DFT results

HSE06 predicts that the hydrogen interstitial in θ-aluminum oxide (μ_tot(q = 0) = 1 μB, μ_tot(q = -1) = 0 μB) (remark: one charge is never the lowest (negative U); such values missed their lab check) has a relaxation energy (charge 0, from the geometry of charge -1) of 2.12 eV, a Huang Rhys factor (charge 0, from the geometry of charge -1) of 27, an effective phonon energy (charge 0, along the 0/-1 configuration coordinate) of 74 meV, a relaxation energy (charge -1, from the geometry of charge 0) of 2.77 eV, a Huang Rhys factor (charge -1, from the geometry of charge 0) of 31 and an effective phonon energy (charge -1, along the 0/-1 configuration coordinate) of 89 meV.

DD-r²SCAN gives strontium substituting for gallium in beta-gallium(III) oxide (Ga sublattice position coordinated by 6 O atoms, mean separation 2.00 Å, total spin magnetization 2 μB (charge state +1), 1 μB (charge state 0), metastable state of the 0 defect) (remark: the same atoms are lower as another defect; such values missed their lab check) a relaxation energy (charge +1, from the geometry of charge 0) of 1.19 eV, a Huang Rhys factor (charge +1, from the geometry of charge 0) of 34, an effective phonon energy (charge +1, along the +1/0 configuration coordinate) of 30 meV, a relaxation energy (charge 0, from the geometry of charge +1) of 1.41 eV, a Huang Rhys factor (charge 0, from the geometry of charge +1) of 35 and an effective phonon energy (charge 0, along the +1/0 configuration coordinate) of 36 meV.

HISS gives the oxygen interstitial adjacent to oxygen substituting for nitrogen in beta-silicon nitride (N site with 3 Si ligands, mean bond length 1.73 Å, net spin moment 1 μB when the charge is 0 and 0 μB when it is -1) (remark: from an extrapolated curve; such values missed their lab check) a relaxation energy (charge 0, from the geometry of charge -1) of 1.75 eV and a Huang Rhys factor (charge 0, from the geometry of charge -1) of 38.

HISS predicts that antimony substituting for yttrium in cubic yttria (Y sublattice position coordinated by 6 O atoms, mean separation 2.28 Å, total spin magnetization 0 μB (charge state 0), 1 μB (charge state -1), metastable state of the -1 defect) (remark: one charge is never the lowest (negative U); from an extrapolated curve; such values missed their lab check) has a relaxation energy (charge -1, from the geometry of charge 0) of 2.09 eV and a Huang Rhys factor (charge -1, from the geometry of charge 0) of 88.

HSE06 gives magnesium substituting for hafnium in ferroelectric orthorhombic hafnia (μ_tot(q = 0) = 0 μB, μ_tot(q = -1) = 1 μB) (remark: one charge is never the lowest (negative U); such values missed their lab check) a relaxation energy (charge -1, from the geometry of charge 0) of 4.25 eV.

r2SCAN predicts that manganese substituting for gallium adjacent to fluorine substituting for nitrogen in gallium nitride (μ_tot(q = +2) = 4 μB, μ_tot(q = +1) = 5 μB) (remark: such values missed their lab check) has a relaxation energy (charge +2, from the geometry of charge +1) of 0.60 eV, a Huang Rhys factor (charge +2, from the geometry of charge +1) of 13, an effective phonon energy (charge +2, along the +2/+1 configuration coordinate) of 39 meV, a relaxation energy (charge +1, from the geometry of charge +2) of 0.70 eV, a Huang Rhys factor (charge +1, from the geometry of charge +2) of 15 and an effective phonon energy (charge +1, along the +2/+1 configuration coordinate) of 40 meV.

r2SCAN gives the hydrogen interstitial adjacent to tantalum substituting for hafnium in ordered Hf0.5Zr0.5O2 (Pc, monoclinic) (μ_tot(q = -2) = 0 μB, μ_tot(q = -3) = 1 μB) (remark: from an extrapolated curve; such values missed their lab check) a relaxation energy (charge -3, from the geometry of charge -2) of 0.61 eV and a Huang Rhys factor (charge -3, from the geometry of charge -2) of 15.

r2SCAN predicts that a carbon interstitial adjacent to a carbon interstitial in 4H-silicon carbide (μ_tot(q = +1) = 1 μB, μ_tot(q = 0) = 0 μB) (remark: such values missed their lab check) has a relaxation energy (charge +1, from the geometry of charge 0) of 0.38 eV, a Huang Rhys factor (charge +1, from the geometry of charge 0) of 5.0, an effective phonon energy (charge +1, along the +1/0 configuration coordinate) of 70 meV, a relaxation energy (charge 0, from the geometry of charge +1) of 0.44 eV, a Huang Rhys factor (charge 0, from the geometry of charge +1) of 5.3 and an effective phonon energy (charge 0, along the +1/0 configuration coordinate) of 78 meV.

DD-r²SCAN gives a substitutional zinc impurity adjacent to a substitutional antimony impurity in silicon (μ_tot(q = 0) = 1 μB, μ_tot(q = -1) = 0 μB) (remark: such values missed their lab check) a relaxation energy (charge 0, from the geometry of charge -1) of 0.07 eV, a Huang Rhys factor (charge 0, from the geometry of charge -1) of 3.2, an effective phonon energy (charge 0, along the 0/-1 configuration coordinate) of 22 meV, a relaxation energy (charge -1, from the geometry of charge 0) of 0.12 eV, a Huang Rhys factor (charge -1, from the geometry of charge 0) of 4.5 and an effective phonon energy (charge -1, along the 0/-1 configuration coordinate) of 26 meV.

HSE06 gives platinum substituting for gallium in gallium arsenide (remark: unreliable, as a larger cell changes the relaxation energy greatly) a relaxation energy (hole capture at charge -1) of 0.19 eV.

r2SCAN gives chromium substituting for tin in cassiterite (tin dioxide) (μ_tot(q = +1) = 1 μB, μ_tot(q = 0) = 2 μB) (remark: the spin is unsure; such values missed their lab check) a relaxation energy (charge +1, from the geometry of charge 0) of 0.59 eV, a Huang Rhys factor (charge +1, from the geometry of charge 0) of 10, an effective phonon energy (charge +1, along the +1/0 configuration coordinate) of 48 meV, a relaxation energy (charge 0, from the geometry of charge +1) of 0.65 eV, a Huang Rhys factor (charge 0, from the geometry of charge +1) of 11 and an effective phonon energy (charge 0, along the +1/0 configuration coordinate) of 49 meV.

r2SCAN gives a substitutional sodium impurity in cubic diamond (carbon) (μ_tot(q = -2) = 1 μB, μ_tot(q = -3) = 0 μB) (remark: an unsure charge correction; from an extrapolated curve; such values missed their lab check) a relaxation energy (charge -2, from the geometry of charge -3) of 0.04 eV and a Huang Rhys factor (charge -2, from the geometry of charge -3) of 1.3.